First-principles data

| formula | system | theory | remark | result |
|---|---|---|---|---|
| Si(100)-(2×1), with one H on each dimer atom, after replacing 6.8 H per nm² by Cl | reaction H(surface) + 1/2 Cl2(g) → Cl(surface) + 1/2 H2(g), 1.18 nm² cell | rev-vdW-DF2//r2SCAN+rVV10 | r2SCAN+rVV10 missed its lab check on metals | mean reaction energy (from zero up to this coverage) -1.67 eV |
| interstitial H near the interface of amorphous ZrO2 on amorphous Al2O3 | 2.8 Å into the amorphous ZrO2 from interface 1, bonded to 1 O at charge +1, bonded to 2 Zr at charge -1, Fermi level at the VBM of amorphous ZrO2, against H2 molecules | DFT-HSE06 | one site in one model; not checked against measurements | formation energy (charge -1) 4.43 eV |
| hydroxylated HfO₂ (monoclinic) (-111), 2.3 terminal + 2.3 bridging OH/nm^2 | reaction O-HfCl3* + OH → O-HfCl2(OH)* + Cl (ligand's substitution by a radical; following O-H* + HfCl4 → O-HfCl3* + HCl; the grafted Hf is bonded to two O and one OH of the surface), 1.31 nm² cell | RPBE//r2SCAN+rVV10 | not checked against measurements | reaction energy (from the separated reactants to the separated products) -0.88 eV |
| monoclinic gallium(III) oxide | P_O, on the 4i site with 3 Ga neighbours at a mean 1.87 Å | DFT-r2SCAN | - | Bader charge of the P atom (defect charge +5) 2.43 e; Bader charge of the P atom (defect charge +1) 0.04 e; Bader charge of the P atom (defect charge -1) -0.97 e |